First-principles data

Task: estimate the PBEsol+D3(BJ) result for the (110) surface of BSi2As (space group I-42d) (9.0 Å film).
Answer: work function 4.48 eV

Q: What does PET-OMat-S (machine-learned potential) give for neutral antisite P on the Zn sublattice in Ca2AgZn2P3 (space group P6_3/mmc) (48-atom cell, from the pure elements)?
A: The formation energy is 2.17 eV.

Task: estimate the PBEsol result for neutral interstitial N in PtPd5 (space group C2/m) (36-atom cell).
Answer: density of states within about 0.4 eV of the Fermi level 1.470 states/eV per atom

Q: What does HSE06 give for Hf5TiN5(1 0 0) surface (space group C2/m) (14.1 Å film)?
A: The calculated band gap is 0.00 eV.

Q: What does r2SCAN give for Fe at the Mn position in hexagonal MnCoGe (8.33% Fe)?
A: The density of states within about 0.4 eV of the Fermi level is 0.485 states/eV per atom, the spin polarisation near the Fermi level is -12.94 %, the net spin moment of the cell is 51.23 μB and the largest spin moment on one atom is 3.666 μB.

Q: What does r2SCAN+rVV10 give for Pb8Hf4Ti4SeO23 (space group P1)?
A: The calculated widest gap near the Fermi level is 2.801 eV and the calculated gap between filled and empty levels is 2.801 eV.

Task: estimate the PBEsol result for MgLaRu(10-10) surface (space group P-62m) (18.8 Å film).
Answer: density of states within about 0.2 eV of the Fermi level 0.478 states/eV per atom

Task: estimate the r2SCAN result for SrCaSe3S (space group Aem2).
Answer: mean distance from S to its nearest neighbour 2.269 Å

Task: estimate the HSEsol result for Sc2Ag2SnS6 (space group C2/m).
Answer: electron effective mass 0.63 electron masses

Q: What does r2SCAN give for Hf6NbC7 (space group R-3m)?
A: The lattice constant a is 3.263 Å and the lattice constant c is 55.99 Å.

Q: What does PET-OMat-S (machine-learned potential) give for FeRhNi2 (space group P4/mmm)?
A: The elastic constant C44 is 127.6 GPa and the Poisson's ratio (Hill average) is 0.280.

Task: estimate the r2SCAN result for As at the Si position (next to 6 Co, 1 Fe and 6 Si) in FeCo3Si4 (space group R3) (1 in 16).
Answer: lattice constant a 6.267 Å, lattice constant c 7.584 Å, mean distance from the doped site to its 13 nearest neighbours 2.569 Å and change in volume per atom 1.068 %